Simulation summary

Within PBE, B$_2$CO (P3m1) (remark: doubtful: it includes the strain energy of another functional's geometry) is found to have a ΔE$_f$ of -0.74 eV per atom.
Within WC, HZO (HfZrO$_4$) (C2/m) (remark: doubtful: it includes the strain energy of another functional's geometry) is found to have a ΔE$_f$ of -3.50 eV per atom.